{"compound": "beta-Si3N4", "space_group": "P63/m", "system": "carbon on the silicon site next to titanium on the silicon site, charge -1, spin 1/2, about Cs symmetry, nucleus: Si with 4 N at 1.68 to 1.76 Å, 3.01 Å from the atom with the most spin, mean of 2 alike", "method": "hybrid DFT (HSE06)", "remark": "the isotropic part lacks core polarization", "isotropic hyperfine constant a(²⁹Si) [MHz]": -8.94, "axial spin-dipolar term b of the ²⁹Si A-tensor (A∥ = a_iso + 2b) [MHz]": 0.42}